First-principles data

compound; space group; system; functional; remark; result; experiment
tungsten tantalum oxide (WTaO₄); P4̄2₁m, tetragonal; -; r2SCAN; doubtful: it includes the strain energy of another functional's geometry; formation energy -2.43 eV/atom; -
C; -; sheet; PBEsol; -; work function 4.31 eV; -
hexagonal GeO₂; -; (0001) surface plane, film thickness 9.5 Å; PET-OMat-S (machine-learned potential); -; surface energy 0.50 J/m2; -
indium aluminum gallium nitride (InAlGa₃N₅); P2/m, monoclinic; -; PBEsol; -; mean electron effective mass 0.23 m_e; -
In₄Ga₂P₃SbAs₂; Cm, monoclinic; -; PBEsol; -; calculated band gap 0.00 eV; -
bcc Nb; -; substitutional Ta, substituted fraction x = 1/32; LDA; -; density of states within about 0.4 eV of the Fermi level 1.387 states/eV per atom; -
barium copper sulfide (BaCu₂S₂); I4/mmm, tetragonal; substitutional Rb on the Ba site, substituted fraction x = 1/5; PBE; -; "calculated widest gap near the Fermi level 0.905 eV; calculated gap between filled and empty levels 0.000 eV"; undoped BaCu2S2 (α, Pnma): band gap 2.3 eV
CsRbClI; R3m; -; HSE06; -; calculated smallest direct gap 4.825 eV; -